Calculated properties

Compound, System, Method, Remark, Energy of mixing from InSbSeTe2 and InSbSTe2 as such sheets [meV/atom]
In3Sb3Se2STe6, nanosheet, PET-OMAD-S (machine-learned potential), doubtful: the cell and its end members may not have kept one structure, -0.663